First-principles data

| compound | space group | case | functional | theoretical VBM–CBM gap [eV] | observed |
|---|---|---|---|---|---|
| KCsAl2Si2 | P4mm | - | mBEEF | 0.00 | - |
| Se | P4₂/mnm | - | HSEsol | 0.00 | Se (P3121): band gap = 1.8 eV (0 K) |
| rock-salt SrSe | Fm-3m | - | OFR2 | 2.32 | band gap = 3.81 eV (NaCl structure, 2 K, indirect, X-Gamma) |
| VCs₂I₃F | Immm | +1% strain applied along the [010] axis | DFT-HSE06 | 2.87 | - |
| Sc₂SSe₂ | Immm | under an applied pressure of 2 GPa | DFT-HSE06 | 1.13 | - |
| Pb₃Ca₂O₈ | C2/m | under an applied pressure of 15 GPa | DFT-PBEsol | 1.43 | - |
| InSrClBr₂ | P2₁/m | (001) in-plane biaxial strain of -1.2% | DFT (LDA) | 2.76 | - |
| Ge₃C | P3̄m1 | lattice parameters set to Si₃C values | DFT (LDA) | 0.00 | - |